Calculated properties

compound	space group	system	functional	remark	result
an extra W atom in hydrogenated amorphous silicon carbonitride (SiCN:H) with 21% H	-	charge 0, mean over cells	r2SCAN+rVV10 on r2SCAN geometries	not checked against measurements; the glass is a bond-switching model; the guest binds to a flaw of the glass in some cells; a lower path may be missing; the glass settles at the lowest site, which raises the barrier	Em for migration 10 Å away from the lowest-energy site 5.41 eV
Zn4SeS3	P-43m	I substituting for S, an ordered alloy	DD-RSH-CAM	this method missed its lab check	most positive stable charge state 1 e; lowest thermodynamically stable charge state 0.00 e
gas-phase EI fragmentation Co(SiH3)(CO)4 + e⁻ → [Co(SiH3)(CO)3]⁺ (rearrangement ion) + CO + 2e⁻	-	-	B2GP-PLYP-D3(BJ)//ωB97X-D3(BJ)	not checked against measurements; the double hybrid and the other functionals disagree; spin-contaminated	0 K thermochemical threshold energy 11.24 eV
Bi/Sc co-doped CaTiO3 perovskite (1 Bi replacing Ca and 1 Sc replacing Ti per 8 f.u.)	-	one quasi-random cell, stress-free, space group P1, pseudocubic axes a ≤ b ≤ c, single domain at 0 K and fixed strain	DFT (LDA)	the same calculation in r2SCAN+rVV10 missed its lab check; the perovskite cell's tilts and polarity may come from its cation order; functionals disagree on how polar it is; the cell is polar, so this may be a frozen ferroelectric's response; r2SCAN+rVV10 overestimates undoped CaTiO3's permittivity	minimum eigenvalue of the total (electronic + ionic) dielectric tensor 123; second-largest principal static dielectric constant 154; largest principal static dielectric constant 208
Ta-for-Ru substitution at the coincidence-site-lattice interface of RuAl(110) with O-terminated α-quartz SiO2(0001)	-	substituting on the most compressed Ru site, one solute atom per 1.26 nm², matched at 10:6 surface cells, rotated by 0°, SiO2 strained by 1.1% and -1%	DFT (r2SCAN)	not checked against measurements; an idealized interface, with no sites tried inside the SiO2; the partner has distorted; may not be fully relaxed; the host has moments that may be an artifact; the interface was relaxed in a higher electronic state	segregation energy E_seg (zero: solute substituting in bulk RuAl, negative: bound) 0.04 eV
polar orthorhombic (Pca21) HfO2 with Al on 6.25% of the cation sites and Nb on 6.25% of the cation sites	-	clamped to the polar phase's (001) plane at +2% biaxial strain, in its own lowest orientation, one quasi-random Hf28Al2Nb2O64 cell	DFT (LDA)	not checked against measurements	energy with respect to the monoclinic-phase film 66.5 meV per formula unit
Ru2Al3	I4/mmm	free-standing (001) nanofilm (thickness 1.43 nm), 10 atomic layers, both faces Al-terminated and cut 1.26 Å above the next Ru layer, 300 K, current along [110]	RPBE on rescaled r2SCAN geometries	not checked against measurements	width-normalised Sharvin conductance GSh/W 8.85 G₀/nm; conductance per unit cross-section in the ballistic limit 0.474 ×10¹⁵ S/m²; Sharvin conductance per unit area relative to the bulk value 0.946; (σ/τ)/(σ/τ)_bulk at equal constant τ 1.11
O_N near the Al2O3/GaN(0001) interface	-	1.1 Å into the GaN from interface 2, the N face, (000-1), of GaN against Al2O3, at a site bonded to 1 Al + 3 Ga, Fermi level at the VBM of GaN, against O2 molecules and N2 molecules	HISS	one site in one model; not checked against measurements	defect formation energy in charge state +1 -5.29 eV; defect formation energy in charge state -1 3.74 eV
bare W(110)	-	O atom (in C3NiO3; bonded to C) of the adsorbed product of the step Ni(CO)4 → Ni(CO)3* + CO*, coverage 0.88 per nm²	r2SCAN on r2SCAN+rVV10 geometries	the product may have lower forms; a charge-transfer final state, so the main line may lie higher	Bader charge of O with the core hole (hole charge included) -0.72 e; ΔN_Bader of the adsorbate (core-hole state minus ground state, overestimates charge transfer) 0.91
the reaction WO2Cl* → WO2* + Cl* on Si-terminated tetragonal WSi2(112) precovered with 12.9 O per nm²	-	1.24 nm² cell	harmonic transition-state theory on rev-vdW-DF2	this method missed its lab check on clean surfaces' barriers; the surface itself rearranges; the layer rearranges into a higher form than its reference, and a lower one may exist; the saddle has no imaginary mode on a rigid slab; may include a further rebuilding of the surface	200 °C forward rate constant, log10(k/s⁻¹) 8.5; 300 °C forward rate constant, log10(k/s⁻¹) 9.2; 400 °C forward rate constant, log10(k/s⁻¹) 9.6; log10 of the reverse reaction rate per site in s⁻¹ at unit coverages and 300 °C 10.8
bare (100)-oriented copper surface	-	ordered monolayer of the phosphonic acid C6H2F5O3P (R-PO(OH)2 → RPO3H* + ½ H2, R = pentafluorophenyl)	r2SCAN+rVV10 on rev-vdW-DF2 geometries	not checked against measurements; a small difference, which magnifies errors	incremental reaction energy per added molecule (2.63 → 3.16 nm⁻², negative if exothermic) -2.9 eV; incremental reaction energy per added molecule (3.16 → 3.94 nm⁻², negative if exothermic) -3.0 eV
amorphous Ga-Zn mixed oxide with a molar Ga-to-Zn ratio of 5:1	-	O atom (of a hydroxyl; neighbours Ga at 1.92 Å (which has 4 O), Ga at 2.17 Å (5 O); H at 0.974 Å; 0.97 Å from the defect) at interstitial H (charge -1; as a hydroxyl; nearest metals Ga at 2.5 Å, Ga at 2.8 Å, Ga at 2.8 Å, Ga at 2.8 Å and Zn at 3.2 Å)	r2SCAN ΔSCF	a learned potential made the glass; metals trap two of the electrons; without the cell's charged background, about 0.2 eV higher per unit of positive charge	O 1s core-level binding energy shift relative to the O average in the defect-free film 0.97 eV
lutetium-doped Hf0.5Zr0.5O2 in the polar Pca2_1 phase, Lu on 6.25% of cation sites with compensating V_O on 1.56% of O sites	-	clamped to the polar phase's (001) plane at 0% biaxial strain, in its own lowest orientation, one quasi-random Hf15Zr15Lu2O63 cell	DFT (LDA)	not checked against measurements	energy relative to the polar orthorhombic Pca2_1 film 0.0 meV per formula unit
ZnF2(110)	-	reaction Zn* + THF(g) → Zn(THF)* at a top Zn atom (originally bonded to 5 F), 1.65 nm² cell	RPBE//r2SCAN+rVV10	not checked against measurements	reaction energy of the ligand's uptake -0.40 eV
aqueous-phase hydrolysis of the Ge-Si linkage by H3O⁺ in the Ge(SiH3)3-SiH3 cluster representing SiGe	-	3 further explicit waters, etchant at 1 mol/L, dissociative path	ωB97M-V/SMD//B3LYP-D4	this method missed its lab check	electronic energy of the reactant complex relative to the isolated reactants -22.8 kJ/mol; electronic energy of the first transition state relative to the separated reactants (Ge-Si breaks and 2 H transfers) 163.2 kJ/mol; electronic energy of the intermediate relative to the separated reactants (with the bond broken and nothing in its place) 101.8 kJ/mol; Eel(TS2, Ge–O forming) − Eel(separated reactants) 122.3 kJ/mol; electronic energy of the exit-channel complex relative to the separated-reactant asymptote 2.6 kJ/mol
bare Pd(111) following chlorine adsorption, 1.3 × 10¹⁴ cm⁻² Cl added	-	0.79 nm² cell	r2SCAN+rVV10	its electronic state is in doubt; r2SCAN+rVV10's magnetism here may be an artefact	average net Bader charge of Cl adatoms in fcc hollows, each bound to 3 Pd -0.41 e; mean bond length d_Cl–Pd of an fcc-site Cl adatom bonded to 3 Pd 2.443 Å
bare Mo(110)	-	surface Mo atom (bonded to 10 Mo, and to Cl of the adsorbate; level with the adsorbate-free surface's top heavy atom; one of 4 alike) beside reacted AlMeCl2 (split into CH3Al (on Mo) and 2 × Cl (on Mo)), coverage 0.89 per nm²	PBEsol ΔSCF on r2SCAN+rVV10 geometries	its lab check passed, but had no case like this; other products may be lower	Mo 3d5/2 BE (vs. EF, one-point calibration to experiment) 227.73 eV; Mo 3d5/2 CLS relative to the substrate component -0.17 eV
SiH3CH3* → SiH2CH3* + H* on Br-precovered, Si-terminated tetragonal MoSi2(112) (6.5 Br/nm²)	-	1.24 nm² cell	harmonic transition-state theory on rev-vdW-DF2	this method missed its lab check on clean surfaces' barriers; the surface itself rearranges; the layer has a lower arrangement that the search missed; the layer rearranges into a higher form than its reference, and a lower one may exist	200 °C forward rate constant, log10(k/s⁻¹) -1.0; 300 °C forward rate constant, log10(k/s⁻¹) 1.2; 400 °C forward rate constant, log10(k/s⁻¹) 2.7
amorphous In-Ga-Zn oxide (In:Ga:Zn = 2:3:1)	-	H atom (of a hydroxyl; nearest O at 1.023 and 1.49 Å; its O has Ga at 1.86 Å (which has 4 O), In at 2.11 Å (6 O)) at interstitial H (charge +1; as a hydroxyl; nearest metals Ga at 2.3 Å, In at 2.6 Å, In at 2.7 Å, In at 2.9 Å and In at 2.9 Å)	HSE06 on r2SCAN geometries	such values missed their lab check, which had only other elements; a learned potential made the glass	²H quadrupole coupling constant C_Q 0.143 MHz; electric-field-gradient (EFG) asymmetry η 0.18
monoclinic zirconium oxide	P21/c	O vacancy, fourfold O site, neutral	DFT-PBEsol	a lower structure may have been missed; this charge state may not be the stable one	vacancy–Zr distance (2 nearest Zr atoms) 2.16 Å; distance of the 3rd closest zirconium atom from the vacancy center 2.24 Å; distance of the 4th nearest zirconium atom from the vacant lattice site 2.27 Å; vacancy–O distance (2 nearest O atoms) 2.52 Å; distance of the 3rd closest oxygen atom from the vacancy center 2.58 Å; distance of the 4th nearest oxygen atom from the vacant lattice site 2.59 Å
Cu at the coincidence boundary between Ir (111) and TiN (001)	-	one solute atom per 1.02 nm², matched at 16:11 surface cells, rotated by 4.3°, TiN strained by 3.6% and 0.3%	DFT (r2SCAN)	not checked against measurements; an idealized interface, with no sites tried inside the TiN; may not be fully relaxed	E_seg,FS (solute, bulk Ir substitutional site to Ir fracture surface, negative if bound) -0.39 eV
alpha-aluminium oxide	R-3c	Si substituting for Al neighboring the H interstitial, net spin 1 μB at charge +1 and 0 μB at charge 0, in a metastable form at charge +1	DD-r2SCAN	one charge is never the lowest (negative U); such values missed their lab check	luminescence band width at 0 K for capture of an electron by the defect with charge +1 1.08 eV; photoluminescence linewidth at 0 K for recombination of a valence-band hole with the defect in charge state 0 0.91 eV
2×1-reconstructed (100) face of silicon with one hydrogen atom chemisorbed on every dimer atom	-	band of the symmetric C-H stretch of CH3 bonded to O (one mode per cell) at the reacting site after the step Si-H* + Hf(MeCp)2Me(OMe) → Si-Hf(MeCp)2(OMe)* + CH4, 1.2 nm² cell	DFT-PBEsol	the product may have lower forms	avg. bond length (stretching bonds) 1.110 Å
dinickel silicide	Pnma	Ni self-interstitial	DFT (r2SCAN)	not checked against measurements	activation volume of migration along the b axis 0.6 Å³; Vineyard prefactor for migration along b 3.8 THz
layered hexagonal AlN alloyed with Mg and Si (8.33% and 8.33% of the cation sublattice, respectively), flat layers imposed	-	clamped to the wurtzite phase's (0001) plane at +1% biaxial strain, one quasi-random Al40Mg4Si4N48 cell	DFT-PBEsol	not checked against measurements	energy difference from the wurtzite film, E − E_film(wurtzite) 310.2 meV per formula unit
polar HfO2 (Pca2_1, No. 29) with 12.5% La occupancy of the cation positions, the dopants grouped on adjoining sites and 3.12% of the O positions left empty to compensate	-	stress-free, Hf28La4O62 cell, lowest unconstrained path found for polarization reversal in 32 formula units	r2SCAN+rVV10	the polar phase is strongly distorted	transition-state cell volume normalized per cation site 34.57 Å³; theoretical Eg (at the transition state) 4.54 eV
Co	Fm-3m	free-standing 0.87 nm diameter [110] nanowire, 14 atoms per repeat	DFT-PBEsol	-	broken-bond fraction of the ideal bulk-truncated structure (bulk bonds ≤ 2.94 Å) 25 %; proportion of under-coordinated atoms in the unrelaxed, as-cut geometry 71 %
wurtzite Al0.67Sc0.33N(0001) capacitor with short-circuited Pt(111) electrodes	-	8 cation planes thick, ordered alloy with zigzag chains of the rarer cation, fcc Pt strained to fit the film, abrupt single-domain model, with Nb in place of the metal of the electrode's first plane at its top interface, polarized away from the top interface, at the interface that the polarization points away from	r2SCAN+rVV10	not checked against measurements; an electrode reconstructed	areal number density of film N to electrode Nb contacts 25.3 per nm²; closest N(film)···Nb(electrode) contact 2.30 Å; average N–Nb contact length (N in the film, Nb in the electrode) 2.38 Å; areal number density of film Al to electrode Nb contacts 14.5 per nm²; closest Al(film)···Nb(electrode) contact 2.72 Å; average Al–Nb contact length (Al in the film, Nb in the electrode) 2.94 Å
InAl3As4	P-43m	Si interstitial, an ordered alloy	G0W0 from r2SCAN + r2SCAN relaxation energies	a charge may not be stable; a lower state may be missing; not converged with the cell's size; not checked against measurements	(0/2-) transition level above the valence band 2.06 eV
gaseous Te(CF3)2	-	name: bis(trifluoromethyl)tellurium	G0W0@ωB97X-D3(BJ)//ωB97X-D3(BJ)	not checked against measurements	binding energy of the occupied level numbered 2 from the HOMO, degenerate sets counted once 12.1 eV; binding energy of the occupied level numbered 3 from the HOMO, degenerate sets counted once 12.7 eV; binding energy of the occupied level numbered 4 from the HOMO, degenerate sets counted once 15.6 eV; binding energy of the occupied level numbered 5 from the HOMO, degenerate sets counted once 16.1 eV; binding energy of the occupied level numbered 6 from the HOMO, degenerate sets counted once 16.4 eV; binding energy of the occupied level numbered 7 from the HOMO, degenerate sets counted once 17.2 eV
a-HfO2 (6.7 OH/nm²)	-	surface O atom (bonded to Hf, and to Hf of the adsorbate; level with the adsorbate-free surface's top heavy atom) beside the adsorbed product of the step O-Hf(C5H5)(NMe2)2* + H2O → O-Hf(C5H5)(NMe2)(OH)* + HNMe2 (earlier: HfCp(NMe2)3 binds at O-H and loses NMe2 as HNMe2), coverage 0.84 per nm²	r2SCAN on r2SCAN+rVV10 geometries	one small patch, and a learned potential made the glass; the product may have lower forms	ground-state QTAIM charge of O -1.24 e; Bader charge of O with the core hole (hole charge included) -0.74 e
displacement of 3 H2O from [Ba(H2O)9]²⁺(aq) by C6H4O2²⁻(aq) to form [Ba(C6H4O2)(H2O)6](aq)	-	ligand, in any protonation state: catecholate	r2SCAN-D4/SMD//B3LYP-D4 with 12 explicit outer waters	the same calculation in ωB97M-V/SMD missed its lab check; the method's mean absolute error on like measurements is 2.9 log units	binding constant expressed as log10 K at 25 °C 4.2